We ran r2SCAN meta-GGA on monoclinic Li₄Ba₂Ca₂Sb₃As (Cm) and found that its hole conductivity effective mass (directional harmonic mean) is 0.213 m_0, its maximum phonon frequency at Γ (simulation cell) is 393.4 cm-1 and its formation energy referenced to the P3̄m1 phases of Li₂BaCaAs₂ and Li₂BaCaSb₂ is 11.31 meV atom⁻¹.
When monoclinic BaSrCdB₂O₆ (Cm) is calculated with GGA-PBEsol (remark: doubtful), the hole conductivity effective mass (directional harmonic mean) is 1.363 m_0.
We ran r²SCAN+D3(BJ)-ATM on monoclinic MgCdZn₂Se₂S₂ (C2) and found that its hole conductivity effective mass (directional harmonic mean) is 0.422 m_0 and its formation energy referenced to the I4̄2m phases of MgCdZn₂Se₄ and MgCdZn₂S₄ is 4.040 meV atom⁻¹.
We ran r²SCAN+D4 on monoclinic La₄TeSe₃At₄ (Cm) and found that its hole conductivity effective mass (directional harmonic mean) is 0.751 m_0.
When tetragonal Sr₂AlBiO₆ (I4/m) is calculated with GGA-PBEsol (remark: doubtful), the hole conductivity effective mass (directional harmonic mean) is 1.664 m_0.
We ran mBJ on trigonal PbSiTeO₆ (P312) and found that its hole conductivity effective mass (directional harmonic mean) is 0.712 m_0.
We ran HISS on monoclinic Sn₂PbS₂I₂ (C2/m) and found that its hole conductivity effective mass (directional harmonic mean) is 0.407 m_0 and its formation energy referenced to the C2/m phases of Pb₃S₂I₂ and Sn₃S₂I₂ is -11.83 meV atom⁻¹.
When Pb3ZnS3Te (R3m) is calculated with TASK, the hole conductivity effective mass (directional harmonic mean) is 0.561 m_0.